r2SCAN run on Ga2Au4Ag3 (C2/m) finished: energy of formation = -0.1 eV per atom
r2SCAN run on Cu3YSi2 (C2/m) finished: energy of formation = -0.5 eV per atom
r2SCAN run on ordered TaW1.5Mo0.5 (Cmmm) finished: energy of formation = -0.1 eV per atom
r2SCAN run on RuLa2Sr2LiO8 (Imm2) finished: energy of formation = -2.8 eV per atom
r2SCAN run on La3MgFe8 (R3m) finished: energy of formation = 0.2 eV per atom
r2SCAN run on Ga5InRh6 (Cmmm) finished: energy of formation = -0.7 eV per atom
r2SCAN run on NbP2O7 (P21) finished: energy of formation = -2.5 eV per atom
r2SCAN+U run on Li2PuO4 (Pnma) finished: energy of formation = -2.5 eV per atom
r2SCAN run on TiNp3K2O12 (R-3m) finished: energy of formation = -2.9 eV per atom
r2SCAN+rVV10 run on C2H8Cl2MnN4O2 (Iba2) finished: energy of formation = -0.8 eV per atom
r2SCAN run on Ir5Cr (Cmmm) finished: energy of formation = -0.2 eV per atom
r2SCAN+rVV10 run on BiCu2Br6 (C2/m) finished: energy of formation = -0.5 eV per atom
r2SCAN run on InLa2CaC (P4/mmm) finished: energy of formation = -0.4 eV per atom
r2SCAN run on PtBeF6 (R-3) finished: energy of formation = -2.2 eV per atom
r2SCAN run on InNi8La3 (R3m) finished: energy of formation = -0.3 eV per atom
r2SCAN+rVV10 run on Bi2ZnMg2 (Ibam) finished: energy of formation = -0.1 eV per atom
r2SCAN run on Ga2La5Si (I4/mcm) finished: energy of formation = -0.6 eV per atom
r2SCAN run on Ga6Mn5 (C2/m) finished: energy of formation = -0.2 eV per atom
r2SCAN run on Ga34Cu10Ta7 (Cmmm) finished: energy of formation = -0.2 eV per atom
r2SCAN run on Ti3CrAg3S8 (R-3m) finished: energy of formation = -1.0 eV per atom
r2SCAN+rVV10 run on C3H6N6O (P21/c) finished: energy of formation = 0.1 eV per atom
r2SCAN+U+rVV10 run on WTl2I2Cl4 (C2/m) finished: energy of formation = -0.9 eV per atom
r2SCAN+rVV10 run on Cs4Pb3Cl10 (I4/mmm) finished: energy of formation = -1.9 eV per atom
r2SCAN run on ZnNi2Y5 (I4/mcm) finished: energy of formation = -0.3 eV per atom